Calculated properties

compound & space group & system & method & remark & result \\
\hline
heavily titanium-doped 3C-SiC (F-43m, doping concentration 3.0×10²¹ cm⁻³, 6.25% C-site substitution) & - & periodic impurity array (q = 0), undoped r2SCAN latt. params., site sym. 3m, w/o SOC & HSE06 on r²SCAN geometries & not checked against measurements & number of free charge carriers in the host bands per impurity atom 0.00; calculated energy gap of the pure host crystal 2.223 eV; calculated gap between occupied and unoccupied bands of the doped supercell at the sampled k-points 0.550 eV \\
thermal ALD of nickel on Ni(111) from Ni(1-dimethylamino-2-propoxide)2 with CH$_3$CH(CH$_3$)OH as co-reactant & - & doses: 10 Pa for 2 s then 100 Pa for 10 s, with 5 s purges, dmap: 1-dimethylamino-2-propoxide & a mean-field microkinetic model on optB88-vdW//rev-vdW-DF2 (worse than guessing on published processes) & this model missed its lab check; the model has no sink for the precursor's carbon, so any that stays limits growth; no growth of Ni, with solid C favoured; that may be false, as this functional puts deposition too far uphill; the precursor alone deposits more if its residues can form a compound; a gap in growth may be false, as a full layer can jam in the model & net Ni growth per cycle at 200 °C 0.00 atoms/nm² \\
EtOH adsorbed on bare WC(0001), ending in W & - & 1.14 intact molecules per nm² & r²SCAN+rVV10 & this method missed its lab check & electronic adsorption energy ΔE$_{ads}$, exothermic negative -1.07 eV \\
amorphous Ga-Zn mixed oxide with a molar Ga-to-Zn ratio of 1:2 & - & Ga atom (bonded to 4 O; 3.19 Å from the defect) at interstitial H (charge +1; as a hydroxyl; nearest metals Zn at 2.4 Å, Zn at 2.4 Å, Zn at 2.4 Å, Ga at 2.6 Å and Zn at 2.8 Å) & LAK on r²SCAN geometries & such values missed their lab check; a learned potential made the glass; includes a lasting rearrangement of the glass & ⁷¹Ga NMR quadrupolar coupling parameter C_Q -19.0 MHz \\
layered hexagonal (held flat) ZnO with Ca on 8.33% of the cation sites & - & clamped to the wurtzite phase's (0001) plane at -1% biaxial strain, one quasi-random Zn44Ca4O48 cell & DFT-r2SCAN & not checked against measurements & lattice constant a 3.249 Å; cell length c 5.078 Å \\
an O vacancy with added N near the interface of amorphous HfO2 on amorphous SiO2 (model 2) & - & 0.3 Å into the amorphous HfO2 from interface 1 & TASK & one site in one model; the glass itself may hold the carrier; the passivant doesn't stay bonded at the defect; includes a wider rearrangement of the stack; its depth differs with its charge; the same calculation in HSE06 missed its lab check & Fermi level above the amorphous HfO$_2$ VBM at which charge states +5 and +4 have equal formation energy 0.24 eV; Fermi level above the amorphous HfO$_2$ VBM at which charge states +4 and +1 have equal formation energy 0.88 eV \\
product complex (PC) for the abstraction Ga(C$_2$H$_5$)$_3$(g) + O(g) → Ga(C$_2$H$_4$)(C$_2$H$_5$)$_2$(g) + OH(g) & - & spin multiplicity 3 & ωB97X-D3(BJ) & - & d(C–H) for the bond broken by the reaction 3.03 Å; Mayer bond index of the C-H bond that the reaction cleaves 0.00; d(O–H) for the bond formed by the reaction 0.96 Å; MBO of the O–H bond that forms in the reaction 0.95 \\
monoclinic hafnium oxide & - & defect pair of a Si atom occupying a Hf lattice site and an O-site vacancy, at the O site with 3 Hf neighbors (average distance 2.08 Å), spin moment 0 μB in the +2 charge state and 1 μB in the +1 charge state & DFT-r2SCAN & one charge is never the lowest (negative U); the host also self-traps holes; such barriers missed their lab check, and real ones can be far lower & classical barrier for hole capture at charge state +1 (configuration-coordinate diagram) 1.06 eV; Marcus activation energy for hole capture by the defect in charge state +1 0.94 eV \\
BP (space group F-43m) doped with 6.7×10²⁰ cm⁻³ Si occupying 1.56% of the P sublattice & - & neutral dopants arranged periodically, fixed undoped r2SCAN cell, without spin-orbit interaction & LAK on r²SCAN geometries & not checked against measurements & dopant scattering strength for holes 0.33 eV from the band edge at scattering vector 0.60 Å⁻¹, as rms matrix element times cell volume 30 eV Å³ \\
gaseous MgH(NEt2) & - & name: (diethylamido)hydridomagnesium & G0W0@ωB97X-D3(BJ)//ωB97X-D3(BJ) & not checked against measurements & BE of occupied level 8 (levels counted from the highest, degeneracies grouped) 13.9 eV; BE of occupied level 9 (levels counted from the highest, degeneracies grouped) 14.6 eV; BE of occupied level 10 (levels counted from the highest, degeneracies grouped) 15.3 eV; BE of occupied level 11 (levels counted from the highest, degeneracies grouped) 15.8 eV; BE of occupied level 12 (levels counted from the highest, degeneracies grouped) 15.9 eV; BE of occupied level 13 (levels counted from the highest, degeneracies grouped) 19.0 eV \\
bare buckled-dimer Ge(100)-p(2×2) + Br (12.5 nm⁻²) & - & recoil ejection of GeBr2 from the surface, 1.28 nm² cell, 0 K, one simulation of a 3.29 eV kick along the outward normal to the whole GeBr$_2$ unit, which is anchored by 2 Ge-Ge bonds and whose Ge sits 1.57 Å below the top atom & r²SCAN molecular dynamics & - & maximum restoring force on GeBr$_2$ 1.88 eV/Å; outward normal displacement Δz of GeBr$_2$ at the force maximum 0.780 Å; GeBr$_2$ desorption angle, measured from the normal as it comes clear 32 degrees; tangential translational energy of the GeBr$_2$ fragment as it breaks free of the surface 0.11 eV; internal kinetic energy E$_{kin}$,int of GeBr$_2$ on clearing the surface 0.07 eV; kinetic energy of the substrate when the GeBr$_2$ group clears the surface 0.48 eV \\
HI adsorbed on Ir(111) precovered with 5.8 I per nm² & - & 1.03 nm² cell & optB88-vdW//rev-vdW-DF2 & the same calculation in rev-vdW-DF2 missed its lab check on clean surfaces & adsorbate binding energy (negative = attractive) -0.86 eV \\
amorphous mixed oxide of indium, gallium and zinc in the atomic proportions 10:1:1 & - & O atom (bonded to 3 In and 1 Zn at 2.12 to 2.18 Å), undefected host, quenched structure no. 7 & DFT-r2SCAN & such values missed their lab check; a learned potential made the glass & NQCC C_Q for ¹⁷O 2.52 MHz; electric-field-gradient (EFG) asymmetry η 0.14 \\
Al$_2$SiO$_5$ with an amorphous structure & - & reaction Si-O + HCl → Si-Cl + H-O of one molecule with one Si-O bond, one representative bond, r = 1.59 Å, attacked atom Si (neighbors O ×4), leaving atom O (neighbors Si ×1, Al ×1, bond angle 143°) & PBE0-D3(BJ) on r²SCAN+rVV10 geometries & a learned potential made the glass & calculated gamma-point energy gap of the simulation cell before exposure to the molecule 6.47 eV \\
GaN (gallium nitride) & - & defect pair of a Ge atom occupying a Ga lattice site and an interstitial F atom, charge 0, Cs symmetry, local vibrational mode: the 3rd highest of 8 found about its light atoms, mostly of atoms other than the defect's F & DFT-r2SCAN & further local modes may be missing & fractional contribution to the kinetic energy of the mode from one nitrogen atom located 2.31 Å from the defect fluorine 0.48; fractional contribution to the kinetic energy of the mode from one nitrogen atom located 2.30 Å from the defect fluorine 0.30; fraction of the mode's kinetic energy localized on the defect's F atom 0.09 \\
Ti$_2$AlN & P6$_3$/mmc & Fe diffusion via vacancies, occupying the Al lattice site, associated with a missing Al atom & optB86b-vdW on r²SCAN geometries & not checked against measurements & solute–vacancy binding energy (positive = attractive) -0.05 eV \\
the gas-phase protolysis Ti(CH3O)I3 + CH3OH → Ti(CH3O)2I2 + HI & - & - & transition-state theory with Eckart tunneling on r²SCAN-D4//ωB97X-D3(BJ) & the same calculation in ωB97M-V missed its lab check on rates & log10(k$_∞$/cm³ molecule⁻¹ s⁻¹) at 100 °C -14.3; log10(k$_∞$/cm³ molecule⁻¹ s⁻¹) at 200 °C -14.2; log10(k$_∞$/cm³ molecule⁻¹ s⁻¹) at 300 °C -14.2; log10(k$_∞$/cm³ molecule⁻¹ s⁻¹) at 400 °C -14.1 \\
Nb_Ta in TaSi$_2$(10-12) (Si-terminated, site depth 1.2 Å) & - & - & rev-vdW-DF2 & this method missed its lab check on pure metals & substitution energy E$_{sub}$ (Nb on the Ta site, elemental solid reference states) -0.26 eV; segregation energy relative to the equivalent site 4.2 Å below the surface (negative if this site is favored) -0.03 eV \\
amorphous In-Ga oxide (In:Ga = 1:1) & - & O atom (neighbours Ga at 1.90 Å (which has 5 O), Ga at 2.00 Å (5 O), In at 2.08 Å (6 O), In at 2.20 Å (6 O)), defect-free, quenched sample 6, 1 eV broadening, energy scale calibrated to ZnO's measured peak & LAK with a full core hole on r²SCAN geometries & such values missed their lab check; a learned potential made the glass & onset energy of the oxygen K-edge NEXAFS spectrum at the 0.25 Mb level 532.51 eV; centroid energy of the O K-edge absorption spectrum between 528 and 548 eV 539.03 eV; photon energy of the 1st of 3 absorption maxima at the oxygen K edge 534.5 eV; absorption peak position E$_{peak}$ at the O K edge (peak 2 of 3) 541.5 eV; energy of the 3rd of 3 absorption maxima at the oxygen K edge 544.4 eV \\
OsAl & Pm-3m & Sb impurity, Δμ$_i$ ≤ 0 and vacancy E$_f$ ≥ 0 as the only bounds on the rich limits, no limits from other compounds & RPBE on r²SCAN geometries & the same calculation in r2SCAN missed its lab check; this route is in doubt & equilibrium E$_a$ for Os-vacancy-assisted diffusion from the ground-state site, Os-rich 4.53 eV; equilibrium activation energy for diffusion by the Al vacancy mechanism, relative to its most stable site (Os-rich limit) 5.34 eV; equilibrium activation energy for diffusion by the Os vacancy mechanism, relative to its most stable site (Al-rich limit) 3.20 eV; equilibrium E$_a$ for Al-vacancy-assisted diffusion from the ground-state site, Al-rich 6.92 eV \\
BiSbTe$_3$ & P2/m & C atom occupying a Sb lattice site, alloy with ordered site occupancies & DFT-HSE06 & an unsure finite-size correction; spin-orbit coupling matters here, and is left out; a charge may not be stable; this method missed its lab check & transition level ε(+1/0) measured from the VBM 0.31 eV; transition level ε(+1/0) measured down from the CBM 0.33 eV; transition level ε(0/−1) measured from the VBM 0.52 eV; transition level ε(0/−1) measured down from the CBM 0.12 eV \\
W & Im-3m & ordered alloy with Sb on 1 of 16 W sites, neutral W15Sb cell of symmetry Pm-3m & DFT-r2SCAN & good to about 1 Å³ & volume change per Sb atom relative to the pure host 3.0 Å³ \\
amorphous mixed oxide of indium, gallium and zinc in the atomic proportions 1:2:1 & - & O atom (of a hydroxyl; neighbours Ga at 1.93 Å (which has 5 O), Ga at 1.94 Å (4 O); H at 0.970 Å; 0.97 Å from the defect) at interstitial H (charge +1; as a hydroxyl; nearest metals Ga at 2.5 Å, Ga at 2.5 Å, Zn at 2.9 Å, In at 3.0 Å and In at 3.9 Å) & r²SCAN with half a core hole & such values missed their lab check; a learned potential made the glass & chemical shift of the O K absorption edge onset vs. the same atom with the defect absent 2.37 eV; centre-of-gravity shift of the O K-edge absorption spectrum with respect to the same atom in the defect-free cell 1.36 eV \\
cubic Y2O3 & Ia-3 & Si on Y's site next to a vacancy of O, charge +2, spin 1/2, on the Y site with 6 O at a mean 2.28 Å, about C1 symmetry, nucleus: O with 4 Y at 2.19 to 2.34 Å, 2.19 Å from the atom with the most spin & PBEsol on HSE06 geometries & - & ¹⁷O hyperfine coupling (A$_{xx}$ + A$_{yy}$ + A$_{zz}$)/3 -18.8 MHz; ¹⁷O dipolar hyperfine coupling T (A∥ = a$_{iso}$ + 2T) -4.29 MHz; spin density integrated over the atom's Voronoi cell 0.070 electrons \\
reaction Cu(P(CH3)3)(acac)* → Cu(CH3C(O)CHC(CH2)O)(P(CH3)3)* + H* on Al-terminated θ-CuAl2(001) precovered with 16.4 H per nm² & - & 1.83 nm² cell, acac: acetylacetonate & r²SCAN+rVV10//rev-vdW-DF2 & the same calculation in rev-vdW-DF2 missed its lab check on clean surfaces' barriers; the surface itself rearranges; the layer rearranges into a higher form than its reference, and a lower one may exist; may include a further rebuilding of the surface; a lower path, on which other bonds change too, may exist & E$_{TS}$ relative to the gas-phase reactant -0.75 eV \\
TiSi$_2$ (titanium disilicide) & Fddd & random distribution of V on the Ti sublattice, 2.9 defects per 100 lattice sites, i.e. 9% of the Ti sublattice, static lattice, directionally averaged & LDA + Kubo-Greenwood on PBEsol geometries & the extrapolation to zero broadening is over 20% unsure; may be somewhat high, as the method gives the perfect crystal a resistivity too & ρ$_{res}$ 8.5 uOhm cm; concentration-normalised residual resistivity of the defects 3.0 μΩ cm per % of sites \\
W substituting for Hf near the interface of amorphous HfO$_2$ on single-layer WSe$_2$ & - & at a depth of 1.8 Å in amorphous HfO$_2$ from interface 1, 5-fold coordinated by O & HISS & one site in one model; includes a wider rearrangement of the stack; the same calculation in HSE06 missed its lab check & U_eff (q = +1) 1.12 eV \\
interstitial Ir in amorphous Al$_2$SiO$_5$ & - & charge -1, Fermi level at the gap centre, ⟨lowest-energy site⟩ averaged over the simulation cells & DFT-r2SCAN & not checked against measurements; a learned potential made the glass & E$_{sol}$ vs. bulk Ir 4.51 eV; incorporation energy relative to an isolated Ir atom -2.59 eV \\
transition state for the protolysis reaction RhF$_6$ + HN(CH$_3$)$_2$ → Rh(N(CH$_3$)$_2$)F$_5$ + HF in the gas phase & - & quartet spin surface & ωB97X-D3(BJ) & - & r_H–F (forming bond) 0.97 Å; forming-bond H-F Mayer BO 0.87 \\
subsurface interstitial F under the Si-terminated IrSi(011) surface & - & axes b < a < c, 1.3 F atoms/nm², most stable site up to 2.15 Å deep & rev-vdW-DF2 & a host atom moved far off its site & maximum relaxation distance of any host atom 1.23 Å; host-lattice strain energy 1.77 eV \\
(101) surface of α-cristobalite SiO$_2$ with 4.9 Q³ silanols/nm² & - & band of the Si-O stretch of OH bonded to Si (mixed with the bend of OH bonded to Si; motion of the slab's own bonds; the lower in wavenumber of 2 such; 2 modes per cell) at the reacting site before the step O-H* + Ir(MeCp)(chd) → O-Ir(chd)* + MeCpH (chd = 1,3-cyclohexadiene), 1.6 nm² per periodic cell & rev-vdW-DF2 & - & avg. bond length (stretching bonds) 1.645 Å \\
amorphous Ga-Zn mixed oxide with a molar Ga-to-Zn ratio of 1:5 & - & O atom (neighbours Ga at 1.92 Å (which has 5 O), Zn at 1.95 Å (4 O), Zn at 2.02 Å (4 O), Zn at 2.15 Å (5 O)), non-defective cell, melt-quench realization 1, spectrum broadened by 1 eV, photon energies calibrated using the experimental ZnO peak & LAK with a full core hole on r²SCAN geometries & such values missed their lab check; a learned potential made the glass & onset energy of the oxygen K-edge NEXAFS spectrum at the 0.25 Mb level 532.32 eV; centroid energy of the O K-edge absorption spectrum between 528 and 548 eV 538.42 eV; photon energy of the 1st of 2 absorption maxima at the oxygen K edge 535.1 eV; absorption peak position E$_{peak}$ at the O K edge (peak 2 of 2) 541.1 eV \\